Simulation summary

Within B2GP-PLYP-D3(BJ)//ωB97X-D3(BJ), the H-loss channel forming CF3CF2CH2O⁻ in DEA to gaseous C2F5CH2OH (parent molecule: 2,2,3,3,3-pentafluoro-1-propanol) (remark: not checked against measurements) is found to have a thermochemical onset at 0 K of 1.80 eV.

the gas-phase dissociative electron attachment e⁻ + Mg(NMe2)(OH) → Mg(OH)⁻ + NMe2 was studied in ωB97M-V//ωB97X-D3(BJ) (remark: not checked against measurements), where its thermochemical onset at 0 K equals 1.71 eV.